Ni2IrB (space group No. 63) by DFT (r2SCAN) → elastic constant (C11) 394 GPa, elastic constant (C12) 238 GPa, elastic constant (C13) 234 GPa, elastic constant (C22) 376 GPa, elastic constant (C23) 226 GPa, elastic constant (C33) 316 GPa
Ti2RuPdSb2 (space group No. 122) by DFT (r2SCAN) → elastic constant (C11) 210 GPa, elastic constant (C12) 112 GPa, elastic constant (C13) 113 GPa, elastic constant (C33) 215 GPa, elastic constant (C44) 62.5 GPa, elastic constant (C66) 59.6 GPa
Co2VS3 (space group P21/m) by r²SCAN+rVV10 → elastic constant (C11) 45.1 GPa, elastic constant (C12) 14.1 GPa, elastic constant (C13) 32.1 GPa, elastic constant (C22) 144 GPa, elastic constant (C23) 18.1 GPa, elastic constant (C33) 107 GPa
Sc6GeSi2Se3 (space group No. 12) by DFT (r2SCAN) → elastic constant (C11) 174 GPa, elastic constant (C12) 35.0 GPa, elastic constant (C13) 34.0 GPa, elastic constant (C22) 137 GPa, elastic constant (C23) 65.2 GPa, elastic constant (C33) 141 GPa
Ca3BiMn4O12 (space group No. 6) by r²SCAN+U → elastic constant (C11) 293 GPa, elastic constant (C12) 145 GPa, elastic constant (C13) 117 GPa, elastic constant (C22) 288 GPa, elastic constant (C23) 119 GPa, elastic constant (C33) 273 GPa
MnCo5Zn2 (space group No. 139) by DFT (r2SCAN) → elastic constant (C11) 330 GPa, elastic constant (C12) 45.8 GPa, elastic constant (C13) 129 GPa, elastic constant (C33) 232 GPa, elastic constant (C44) 131 GPa, elastic constant (C66) 51.6 GPa
Y2MgIr4Ge3 (space group No. 115) by DFT (r2SCAN) → elastic constant (C11) 211 GPa, elastic constant (C12) 134 GPa, elastic constant (C13) 129 GPa, elastic constant (C33) 213 GPa, elastic constant (C44) 42.7 GPa, elastic constant (C66) 73.9 GPa
BaCo2Ga5 (space group No. 71) by DFT (r2SCAN) → elastic constant (C44) 32.9 GPa, elastic constant (C55) 30.6 GPa, elastic constant (C66) 61.2 GPa
Ag5Fe2F12 (space group No. 12) by r²SCAN+U → elastic constant (C44) 7.3 GPa, elastic constant (C55) 9.1 GPa, elastic constant (C66) 14.7 GPa, elastic constant (C15) 9.9 GPa, elastic constant (C25) 3.6 GPa, elastic constant (C35) -2.9 GPa
Mg2ZrIn3 (space group No. 65) by DFT (r2SCAN) → elastic constant (C11) 124 GPa, elastic constant (C12) 38.8 GPa, elastic constant (C13) 44.6 GPa, elastic constant (C22) 113 GPa, elastic constant (C23) 49.0 GPa, elastic constant (C33) 121 GPa
Ta2WSe6 (space group No. 12) by r²SCAN+rVV10 → elastic constant (C46) 18.4 GPa
monoclinic technetium(IV) oxide by DFT (r2SCAN) → elastic constant (C44) 160 GPa, elastic constant (C55) 77.9 GPa, elastic constant (C66) 217 GPa, elastic constant (C15) 13.3 GPa, elastic constant (C25) -34.8 GPa, elastic constant (C35) -8.9 GPa
Pd3PtB2 (space group No. 6) by DFT (r2SCAN) → elastic constant (C46) 3.1 GPa
La3Ni4Si4 (space group No. 71) by DFT (r2SCAN) → elastic constant (C11) 177 GPa, elastic constant (C12) 72.9 GPa, elastic constant (C13) 82.5 GPa, elastic constant (C22) 157 GPa, elastic constant (C23) 81.6 GPa, elastic constant (C33) 179 GPa
Ho2Rh3Sn5 (space group No. 36) by DFT (r2SCAN) → elastic constant (C11) 182 GPa, elastic constant (C12) 84.2 GPa, elastic constant (C13) 96.5 GPa, elastic constant (C22) 174 GPa, elastic constant (C23) 68.6 GPa, elastic constant (C33) 159 GPa
Zn2VIO7 (space group No. 7) by DFT (r2SCAN) → elastic constant (C44) 33.0 GPa, elastic constant (C55) 32.9 GPa, elastic constant (C66) 36.2 GPa, elastic constant (C15) 17.4 GPa, elastic constant (C25) 0.9 GPa, elastic constant (C35) 3.3 GPa